Computed values

When Cl3 Ga1 Rb1 (C2/m, monoclinic) is calculated with PET-OMat-S (machine-learned potential), the volume is 35.3 Å³ per atom. When Al3GaPAs3 (R3m) is calculated with GGA-PBEsol, the formation energy is -0.42 eV per atom. When Cu1 In1 Y2 (Fm-3m, cubic) is calculated with DFT-LDA (remark: without LO-TO splitting), the highest zone-center phonon frequency is 159 cm⁻¹. We ran GGA-PBEsol on Ag1 Au1 Hf1 Zr1 (P4mm, tetragonal) and found that its resistivity at 300 K is 15.5 μΩ cm. We ran LAK on α-PbO2-type germanium(IV) oxide (+1.5% biaxial strain in the (001) plane, other dimensions held) and found that its energy relative to the unstrained cell is 5.595 meV/atom and its mean in-plane stress, positive in tension is 8.349 GPa. We ran r²SCAN on Ca2 In4 Ni1 Pt1 (Amm2, orthorhombic) and found that its density of states within about 0.2 eV of the Fermi level is 0.394 states/eV per atom. We ran DFT-LDA on In4Ga2P3As3 (P3m1) and found that its elastic constant C44 is 30.14 GPa, its Poisson's ratio (Hill average) is 0.286, its Vickers hardness (empirical estimate) is 5.100 GPa, its longitudinal speed of sound in a polycrystal is 4.664 km/s, its transverse speed of sound in a polycrystal is 2.553 km/s and its elastic Debye temperature is 291.9 K. When HfVW (P4/nmm) is calculated with GGA-PBEsol, the resistivity at 300 K is 39.3 μΩ cm. When MgSiS3 (R-3) is calculated with PET-OMat-S+D3(BJ) (machine-learned potential), the shear modulus (Hill average) is 47.20 GPa, the Young's modulus (Hill average) is 120.0 GPa, the elastic constant C11 is 164.4 GPa, the elastic constant C12 is 62.63 GPa, the elastic constant C13 is 47.38 GPa and the elastic constant C33 is 146.4 GPa. When Mg1 O3 Sb1 (R-3, rhombohedral) is calculated with DFT-LDA, the mean electronic relative permittivity is 5.117, the long-wavelength refractive index (mean over directions) is 2.262 and the birefringence (extraordinary less ordinary index) is -0.082. When BeZnS2 (I-42d) is calculated with SG4, the volume is 16.4 Å³ per atom. When ordered AlP0.2Sb0.8 (R3m, rhombohedral) is calculated with r²SCAN (remark: without LO-TO splitting), the highest zone-center phonon frequency is 422 cm⁻¹.